Computed values

## Ca₂Pd₉Sb₄ (P3̄m1), neutral missing Ca atom (V_{Ca}), 45-atom cell, μ_i = μ_i(pure element)
HSE06 results
remark: doubtful: it includes the strain energy of another functional's geometry
energy of formation: 2.54 eV